First-principles data

the gas-phase dissociative ionization e⁻ + RuI2 → RuI⁺ + I + 2 e⁻
functional: B2GP-PLYP-D3(BJ)//ωB97X-D3(BJ)
remark: not checked against measurements; includes a large, rough spin-orbit shift
thermochemical threshold at 0 K: 10.51 eV

clean (010)-oriented NiSi surface (Pnma convention, b shorter than a and c), Si atom (in H7NSi3; bonded to 2 H and N, and to Si and Ni of the surface) of reacted trisilylamine (split into H7NSi3 (on Ni and Si), H (on Si) and H (on Ni)), coverage 0.89 per nm²
functional: PBEsol ΔSCF on r2SCAN+rVV10 geometries
remark: not checked against measurements; the thin slab distorts; the surface is metastable, as it has a lower form; other products may be lower
vacuum-referenced Si 2p3/2 BE shift (adsorbate-free substrate's work function added) from the gas-phase SiH3(NSi2H6) value for Si with bonds to 3 H and N: -1.71 eV

(O2)_i in a-InZnO (In:Zn = 5:1), at a site beside a void where it rests at charge 0 as a triplet O2 molecule, with O bonded to no metal, and O bonded to no metal, Fermi level at the conduction band minimum, against O2 gas
functional: r²SCAN
remark: a learned potential made the glass; not checked against measurements, and a related check on crystals missed; without dispersion; one site in one model
charged-state formation energy (q = 0): 0.25 eV

gas-phase reaction SiMe2(NMe2)2 + HF → SiMeF(NMe2)2 + CH4
functional: CCSD(T)//PBE0-D3(BJ)
remark: not checked against measurements; the barrier from the reactants' complex may be much higher
one-step activation enthalpy at 298 K relative to the separated reactants: 143.7 kJ/mol

hexagonal close-packed titanium, vacancy-mediated Ga diffusion on the Ti sublattice, path: the lowest for long-range travel within one plane
functional: RPBE
remark: a rival form or path lies close; the same calculation in PBEsol missed its lab check
ΔVm (> 0 if the migration barrier rises under compression): 2.6 Å^3
dE_m/dε for in-plane biaxial strain, (001) plane (ε > 0 in tension): -72 meV/%
smallest signed change in migration barrier per unit tensile strain over all orientations, uniaxial stress along [100]: -60 meV/%
upper limit over orientations of the slope of hopping barrier versus tensile strain, uniaxial loading along [100]: 54 meV/%

non-crystalline In–Ga–Zn oxide with [In]:[Ga]:[Zn] = 1:2:1, In atom (neighbours O at 2.16, 2.20, 2.21, 2.24, 2.32 and 2.34 Å; nearest metal Ga at 3.06 Å; 2.68 Å from the defect) at an O vacancy holding one H (charge 0; as H on metal; the missing O was bonded to 1 In and 2 Ga; nearest metals In at 1.7 Å, Ga at 1.8 Å, In at 2.7 Å, Ga at 2.8 Å and Ga at 3.3 Å)
functional: LAK on r2SCAN geometries
remark: not checked against measurements; a learned potential made the glass; it may ionize in a larger cell; the isotropic part lacks core polarization; this form is never the stable one in HSE06
¹¹⁵In Fermi contact hyperfine coupling: 125 MHz
smallest-magnitude principal value of the ¹¹⁵In hyperfine tensor: 124 MHz
intermediate-magnitude principal value of the ¹¹⁵In hyperfine tensor: 125 MHz
¹¹⁵In A-tensor principal value (largest by absolute value): 126 MHz

the gas-phase dissociation PH(SiH3) → PH + SiH3
functional: CCSD(T)//ωB97X-D3(BJ)
remark: not checked against measurements
bond dissociation energy (BDE) at 0 K: 2.77 eV

β-Ga2O3 [C2/m], vacancy of Ga, on the Ga site with 4 O neighbours at a mean 1.84 Å, net spin 2 μB at charge -1 and 1 μB at charge -2, in a metastable form at charge -1
functional: HSE
remark: one charge is never the lowest (negative U); the host also self-traps holes; such energies were too low in their lab check
classical (Franck-Condon) emission energy for radiative hole capture at charge -2: 0.47 eV
vertical photoionisation energy for hole release from charge state -1: 2.90 eV

cubic carbon [Fd-3m, No. 227], in compression along [111], other stresses relaxed
functional: r²SCAN
strain energy at 0.8% compressive strain: 1.5 meV per atom
strain energy at 2% compressive strain: 9.2 meV per atom
strain energy at 4% compressive strain: 38.1 meV per atom
strain energy at 6% compressive strain: 89.0 meV per atom
strain energy at 8% compressive strain: 164.3 meV per atom
strain energy at 10% compressive strain: 266.4 meV per atom

alpha-quartz SiO2 [P3221], Cr on Si's site, charge -2, spin 2, about C2 symmetry, nucleus: O with 2 Si at 1.59 to 1.64 Å, 4.34 Å from the atom with the most spin, mean of 2 alike
functional: HSE
isotropic part of the ¹⁷O hyperfine tensor: -0.60 MHz
anisotropic part b of the ¹⁷O hyperfine interaction (A∥ = a_iso + 2b): -0.17 MHz
quadrupolar coupling constant χ of oxygen-17: -4.80 MHz
ηQ: 0.47
Voronoi atomic spin population ρ: 0.002 electrons
Np↑ − Np↓ in the atom's PAW sphere: 0.001 electrons

reaction Al(N(CH3)2)(acac)* → Al(N(CH3)2)* + acac* on Al-terminated θ-CuAl2(001), acac: acetylacetonate
functional: harmonic transition-state theory on RPBE//rev-vdW-DF2
remark: DFT didn't follow the whole path
log10 of the forward rate constant in s⁻¹ at 200 °C: -0.1
log10 of the forward rate constant in s⁻¹ at 300 °C: 2.2
log10 of the forward rate constant in s⁻¹ at 400 °C: 3.7

freestanding anatase-phase (I41/amd) TiO2 nanosheet with (112) faces and 6 cation layers, with 1 HCl taken up on each face per 29 Å² cell
functional: r2SCAN+rVV10
remark: not checked against measurements
effective coordination number (ECN) in cation layer 1 from the surface, top and bottom averaged: 4.9
effective coordination number (ECN) in cation layer 2 from the surface, top and bottom averaged: 5.9
effective coordination number (ECN) in cation layer 3 from the surface, top and bottom averaged: 6.0

gaseous ZnMe2(NH3)
functional: PBE0-D3(BJ)
r(Zn-C) between the central atom and the ligand: 1.951 angstrom
r(Zn-N) between the central atom and the ligand: 2.375 angstrom
intrinsic atomic orbital charge on the central Zn: 1.22 e
QTAIM charge on the central Zn: 0.86 e

dissociative electron ionisation of an isolated Mg(SiH3)2 molecule into Mg(SiH3)⁺, neutral SiH3 and 2 outgoing electrons
functional: CCSD(T)//ωB97X-D3(BJ)
remark: not checked against measurements
thermochemical threshold at 0 K: 8.99 eV

bare TiN(100), reaction HfCl4 → HfCl3* + Cl* at a full inhibitor layer of 3-hexyne (bound by hexyne → C6H9* + ½ H2; 2.8 per nm²), less one molecule per cell,, 1.78 nm² cell, gas at 10 Pa
functional: transition-state theory on r2SCAN+rVV10
remark: not checked against measurements; its electronic state is in doubt; the product can fall back, so it assumes a further step that takes 1 s; with estimated vibrations
log10 of the net turnover frequency in s⁻¹ at 150 °C, neglecting competing reactions: -9.1
log10 of the net turnover frequency in s⁻¹ at 250 °C, neglecting competing reactions: -7.2
log10 of the net turnover frequency in s⁻¹ at 350 °C, neglecting competing reactions: -5.8

diamond cubic elemental silicon [Fd-3m, No. 227], Fe_i-H_i complex, charge 0, spin 3/2, about Cs symmetry
functional: PBEsol on HSE06 geometries
N↑ − N↓ summed over all Fe atoms: 2.16 electrons
N↑ − N↓ summed over all H atoms: 0.02 electrons
N↑ − N↓ summed over all Si atoms: 0.82 electrons

interstitial O near the interface of amorphous HfO2 on amorphous SiO2, 0.7 Å into the amorphous SiO2 from interface 2, bonded to 1 Hf + 1 Si at charge 0, bonded to 2 Hf + 1 Si at charge -2, Fermi level at the VBM of amorphous HfO2, against O2 molecules
functional: r²SCAN
remark: one site in one model; its depth differs with its charge; not checked against measurements
ΔHf (q = -1): 1.56 eV
ΔHf (q = -2): 2.49 eV

single N-for-O substitution in an amorphous oxide with cation composition In:Ga:Zn = 2:3:1, at an O site originally bonded to Ga at 1.83 Å, Ga at 1.87 Å, In at 2.16 Å
functional: HISS
remark: a learned potential made the glass; not checked against measurements, and a related check on crystals missed; one site in one model
ΔE for filling V_O with ½N2 (q = 0 → -1, EF = E_CBM, negative if favorable): -0.87 eV
ΔE for filling V_O with ½N2 (q = +2 → -1, EF = E_CBM, negative if favorable): -1.47 eV

amorphous InGaZnO4 (a-InGaZnO4), Zn atom (neighbours O at 1.97, 2.05, 2.12 and 2.15 Å; H at 1.70 Å; nearest metal Ga at 2.87 Å; 1.7 Å from the defect) at interstitial H (charge -1; as H on metal; nearest metals Zn at 1.7 Å, Ga at 1.9 Å, In at 3.0 Å, In at 3.3 Å and Zn at 3.4 Å)
functional: r²SCAN
remark: such values missed their lab check; a learned potential made the glass; usually not the lowest form at this charge
nuclear quadrupole coupling constant C_Q of ⁶⁷Zn: -12.7 MHz
asymmetry parameter η of the electric field gradient tensor: 0.70

cubic diindium trioxide, S_O defect, charge 0
functional: r²SCAN
remark: such values missed their lab check
initial-state ΔEB(O 1s), defective minus perfect crystal, for a single atom 2.9 Å from the defect centre (lower signed value of 2 site types there): -0.17 eV
initial-state chemical shift of the oxygen 1s binding energy, referenced to the perfect lattice, for the atom with the higher value of 2 distinct kinds lying 2.9 Å from the centre of the defect: -0.08 eV
O 1s ΔBE (initial state, defective minus perfect crystal, 2-atom average at 3.0 Å from the defect center): -0.14 eV
initial-state shift in O 1s core-electron binding energy (ΔCEBE) from its perfect-crystal value, for a single atom 3.1 Å from the defect center: -0.02 eV
initial-state shift in O 1s core-electron binding energy (ΔCEBE) from its perfect-crystal value, for a single atom 3.2 Å from the defect center: -0.02 eV
initial-state shift in O 1s core-electron binding energy (ΔCEBE) from its perfect-crystal value, for a single atom 3.3 Å from the defect center: -0.09 eV

non-crystalline In–Ga–Zn oxide with [In]:[Ga]:[Zn] = 2:1:2, O atom (bonded to 2 In and 2 Zn; 3.35 Å from the defect) at interstitial H (charge +1; as a hydroxyl; nearest metals Ga at 2.3 Å, Zn at 2.4 Å, Ga at 2.5 Å, Ga at 2.9 Å and In at 3.3 Å)
functional: r²SCAN
remark: such values missed their lab check; a learned potential made the glass; includes a lasting rearrangement of the glass
¹⁷O quadrupolar coupling constant C_Q: -2.54 MHz
asymmetry parameter η of the electric field gradient tensor: 0.64

single gas-phase pair of neutral Be and C atoms, lowest electronic state found, head-on collision, by centre-of-mass energy
functional: scalar-relativistic PBE0
remark: not checked against measurements
r_min(E = 1 eV): 1.202 angstrom
r_min(E = 3 eV): 1.121 angstrom
r_min(E = 10 eV): 0.949 angstrom
r_min(E = 30 eV): 0.709 angstrom
r_min(E = 100 eV): 0.4544 angstrom
r_min(E = 300 eV): 0.2928 angstrom

cleavage of hydrogen from surface-bound CH2, with CH and H both staying adsorbed, on RuAl(100) terminated by aluminum
functional: harmonic transition-state theory on optB88-vdW//rev-vdW-DF2
remark: the same calculation in rev-vdW-DF2 missed its lab check on barriers
log10 of the forward rate constant in s⁻¹ at 200 °C: -2.0
log10 of the forward rate constant in s⁻¹ at 300 °C: 0.7
log10 of the forward rate constant in s⁻¹ at 400 °C: 2.5
log10 kb (s⁻¹ per site, unit coverages) at 300 °C: 4.3

non-crystalline In–Ga–Zn oxide with [In]:[Ga]:[Zn] = 5:1:6, In atom (bonded to 6 O; 3.92 Å from the defect) at interstitial H (charge +1; as a hydroxyl; nearest metals Zn at 2.4 Å, Zn at 2.5 Å, In at 2.5 Å, Zn at 2.5 Å and Ga at 2.6 Å)
functional: r²SCAN
remark: not checked against measurements; a learned potential made the glass; without the cell's charged background, about 0.2 eV higher per unit of positive charge; with the core hole its sign may differ
initial-state In 1s core-level binding energy shift relative to the In average in the defect-free film: 0.25 eV
initial-state In 1s core-level binding energy shift relative to the same atom in the defect-free structure: 0.02 eV